Computed values

With r²SCAN+rVV10//rev-vdW-DF2, we obtain for HCHO* decomposition to HCO* + H* over Ru(0001) in the presence of coadsorbed ethylcyclopentadienyl (EtCp) at 1.9 nm⁻² (1.59 nm² cell) (remark: the same calculation in rev-vdW-DF2 missed its lab check on clean surfaces' barriers; any barrier to entering the layer is left out) an apparent activation energy relative to the gas-phase reactant of -1.52 eV.

Calculations on the reaction CH3OH* → CH3O* + H* on Rh(111) precovered with 1.9 acac per nm² (1.57 nm² cell, acac: acetylacetonate) with r²SCAN+rVV10//rev-vdW-DF2 (remark: the same calculation in rev-vdW-DF2 missed its lab check on clean surfaces' barriers; the barrier may be too high, as the path starts above the reactants' lowest state; any barrier to entering the layer is left out; the slab's lower magnetic state isn't used) yield an apparent activation energy relative to the gas-phase reactant of 0.01 eV.

With rev-vdW-DF2, we obtain for the reaction Ir(EtCp)(chd)* → Ir(cyclo[CH2CHCHCHCHCH])(EtCp)* + H* on Ir(211) precovered with 1.6 (EtCp) per nm² (1.82 nm² cell, chd: 1,3-cyclohexadiene) (remark: this method missed its lab check on clean surfaces' barriers) an apparent activation energy relative to the gas-phase reactant of -2.72 eV.

Calculations on the loss of one O atom from adsorbed MoOCl4 to the Mo(110) surface, leaving MoCl4* and O*, at a hydrogen precoverage of 5.3 atoms per nm² (1.12 nm² cell) with r²SCAN+rVV10//rev-vdW-DF2 (remark: the same calculation in rev-vdW-DF2 missed its lab check on clean surfaces' barriers; the saddle has no imaginary mode on a rigid slab; any barrier to entering the layer is left out) yield an apparent activation energy relative to the gas-phase reactant of -6.51 eV.

With r²SCAN+rVV10//rev-vdW-DF2, we obtain for MoO2Cl2* → MoOCl2* + O* over Si-terminated tetragonal MoSi2(112) in the presence of 4.0 N(CH3)2 per nm² (1.24 nm² cell) (remark: the same calculation in rev-vdW-DF2 missed its lab check on clean surfaces' barriers; the surface itself rearranges; any barrier to entering the layer is left out) an apparent activation energy relative to the gas-phase reactant of -3.01 eV.

Calculations on the reaction Ni(acac)2* → Ni(acac)* + acac* on Ni/Si-terminated NiSi(111) precovered with 5.2 Cl per nm² (1.54 nm² cell, acac: acetylacetonate) with optB88-vdW//rev-vdW-DF2 (remark: the same calculation in rev-vdW-DF2 missed its lab check on clean surfaces' barriers; the layer rearranges into a higher form than its reference, and a lower one may exist; the search may have missed a lower arrangement of the layer; a lower path may have been missed; any barrier to entering the layer is left out; the saddle is mainly another motion than the bond's breaking; DFT didn't follow the whole path) yield an apparent activation energy relative to the gas-phase reactant of -1.11 eV.

Calculations on I loss from SiH2I2* to give SiH2I* and I* on the Si-terminated (110) facet of Mo3Si already carrying 17.0 O adatoms per nm² (1.35 nm² cell) with optB88-vdW//rev-vdW-DF2 (remark: the same calculation in rev-vdW-DF2 missed its lab check on clean surfaces' barriers; the layer has a lower arrangement that the search missed; the surface itself rearranges; counts from the reactant's rearranged layer; the top may be too high, as its layer is in a higher form than the reactant's; the search may have missed a lower arrangement of the layer; may include a further rebuilding of the surface; any barrier to entering the layer is left out; only an estimate, as no saddle converged) yield an apparent activation energy relative to the gas-phase reactant of -0.10 eV.

Calculations on I loss from AlI3* to give AlI2* and I* on the Al-terminated (110) facet of Al3Ta already carrying 7.2 Br adatoms per nm² (1.4 nm² cell) with optB88-vdW//rev-vdW-DF2 (remark: the same calculation in rev-vdW-DF2 missed its lab check on clean surfaces' barriers; the layer has a lower arrangement that the search missed; the surface itself rearranges; counts from the reactant's rearranged layer; may include a further rebuilding of the surface; any barrier to entering the layer is left out) yield an apparent activation energy relative to the gas-phase reactant of -0.57 eV.

With RPBE//rev-vdW-DF2, we obtain for the reaction CoCp(CO)2* → Co(CO)2* + (Cp)* on Si-terminated CoSi2(111) precovered with 6.1 Co per nm² (1.49 nm² cell) (remark: DFT didn't follow the whole path) an apparent activation energy relative to the gas-phase reactant of -0.58 eV.

Calculations on the reaction Cu(hfac)(cod)* → Cu(CF3C(O)CC(CF3)O)(cod)* + H* on Al-terminated θ-CuAl2(001) precovered with 3.8 CH3 per nm² (1.83 nm² cell, cod: 1,5-cyclooctadiene, hfac: hexafluoroacetylacetonate) with rev-vdW-DF2 (remark: this method missed its lab check on clean surfaces' barriers; the surface itself rearranges; the search may have missed a lower arrangement of the layer) yield an apparent activation energy relative to the gas-phase reactant of -0.84 eV.